{"compound": "NiCoFe2", "space_group": "Pmmm", "system": "+1% uniaxial strain along [010], other dimensions held", "method": "LAK", "density of states within about 0.2 eV of the Fermi level [states/eV per atom]": 0.792, "mean Fermi velocity [10⁵ m/s]": 3.486, "spin polarisation near the Fermi level [%]": -68.79, "largest spin moment on one atom [μB]": 2.905}